{"formula": "InGaZnO4 (amorphous, quench rate = 270 K/ps)", "case": "O atom (bonded to 1 In, 1 Ga and 2 Zn; 3.29 Å from the defect) at interstitial H (charge +1; as a hydroxyl; nearest metals Zn at 2.3 Å, Zn at 2.4 Å, Ga at 2.5 Å, Ga at 2.8 Å and In at 3.2 Å)", "xc": "LAK on r2SCAN geometries", "remark": "such values missed their lab check; a learned potential made the glass", "oxygen-17 quadrupolar coupling C_Q [MHz]": -3.69}
{"formula": "amorphous SiO2 slab with an areal density of 4.1 OH per nm²", "case": "etch step (*O)3Si(OH) + HF(g) + MeOH(g) → (*O)3SiF + CH3OH(g) + H2O(g) (HF replacing OH, with MeOH as the proton's relay), at a site where one Si atom starts bonded to O at 1.59, O at 1.61, O at 1.64, O at 1.65 Å, 1.45 nm² cell", "xc": "HSE06-D3(BJ)//r2SCAN+rVV10", "remark": "not checked against measurements; a better way to the gas may need less; one patch of a glass that a learned potential made; one site of one small amorphous model; the surface is metastable, as it has a lower form", "energy change on desorption of both gaseous products [eV]": 0.83}